Compound, Case, Method, Remark, Total electron-impact ionization cross section Q_ion(12 eV) [Å²], Total electron-impact ionization cross section Q_ion(15 eV) [Å²], Total electron-impact ionization cross section Q_ion(20 eV) [Å²], Total electron-impact ionization cross section Q_ion(30 eV) [Å²], Total electron-impact ionization cross section Q_ion(50 eV) [Å²], Total electron-impact ionization cross section Q_ion(70 eV) [Å²]
gaseous Ge(CH2tBu)Cl3, name: trichloro(neopentyl)germane, binary-encounter-Bethe (BEB) theory on Hartree-Fock orbitals with an ωB97M-V threshold, not checked against measurements, 0.159, 1.97, 7.55, 15.8, 22.7, 24.1